Calculated properties

GFN1-xTB (tight binding) gives Ga5P2As2Sb (space group #160) (remark: without LO-TO splitting) a highest Γ-point phonon frequency of 331 cm^-1. PET-OMat-S (machine-learned potential) predicts that MoCr3Al2C2 (space group #156) (remark: without LO-TO splitting) has a highest Γ-point phonon frequency of 650 cm^-1.